Task: estimate the LAK result for Cu2TlTe2 (space group I4/mmm) (+1% biaxial strain in the (001) plane).
Answer: calculated energy band gap 0.0 eV

Task: estimate the PBEsol result for Nb7V (space group P2/m) (+2.4% uniaxial strain along [010], other dimensions held).
Answer: D(E) averaged from about 0.2 eV below to about 0.2 eV above E_F 1.532 states/eV per atom, ΔE vs. the undeformed cell 5.939 meV per atom and longitudinal stress in uniaxial tension (+) or compression (−) 4.871 GPa

Task: estimate the LDA result for ordered Ga1.5Al1.5N2Sb (space group P3m1).
Answer: calculated energy band gap 0.0 eV

Q: What does EAM (force field) give for Fe5Pd4Pt (space group P4/mmm)?
A: The bulk modulus B is 181 GPa.